r²SCAN gives cubic cadmium telluride (CdTe) [F-43m, #216] (in uniaxial strain normal to (111), lateral lattice held) a strain energy at 15% tensile strain of 129.8 meV atom⁻¹ and a strain energy at 18% tensile strain of 166.2 meV atom⁻¹.